Computed values

* HfZr2N (space group Immm, no. 71), (010) face, slab thickness = 10.9 Å: DFT-PBEsol WF 3.51 eV
* Ba2IrO3 (space group Immm, no. 71), (010) face, slab thickness = 8.0 Å: DFT-PBEsol WF 2.30 eV
* V2WMo2 (space group R-3m, no. 166), (10-11) face, slab thickness = 10.8 Å: DFT-HSE06 WF 3.50 eV
* In3Te2 (space group R-3m), (11-20) surface, 8.6 Å film: DFT-HSE06 WF 4.25 eV